DFT results

Task: estimate the DFT (r2SCAN) result for Rb4MnSe3 (Cc).
Answer: maximum magnetic moment on an individual atom 4.23 Bohr magnetons, magnetic polarization J 0.00 T and energy gain of the FM state over the most stable alternative spin configuration -1 meV per magnetic atom

Q: What does r²SCAN+D4 give for S$_{8}$I (No. 2)?
A: The cell volume per atom is 29.4 Å³/atom.